Computed values

At the LAK on r²SCAN geometries level, an O atom (neighbours Ga at 1.92 Å (which has 5 O), In at 2.13 Å (6 O), In at 2.20 Å (5 O); 3.28 Å from the defect) at an O vacancy holding one H (charge -1; as H on metal; the missing O was bonded to 2 In and 2 Ga; nearest metals In at 1.8 Å, Ga at 2.0 Å, In at 2.1 Å, Ga at 2.5 Å and Ga at 3.7 Å) in amorphous oxide of In and Ga in the atomic ratio 1:2 (remark: such values missed their lab check; a learned potential made the glass; metals trap two of the electrons, and in HSE06 such forms are almost never as stable as charge +1) shows a C_Q(¹⁷O) of 4.83 MHz and a η_Q of 0.43.

At the hybrid DFT (HSE06) level, C on O's site next to Ga on Zr's site in monoclinic ZrO2 (space group P21/c) (charge +2, spin 1/2, on the O site with 3 Zr at a mean 2.09 Å, about C1 symmetry, nucleus: O with 1 Ga at 1.93 Å and 3 Zr at 2.14 to 2.29 Å, 3.07 Å from the atom with the most spin) shows a local p-channel spin population (PAW-sphere projection) of 0.011 electrons.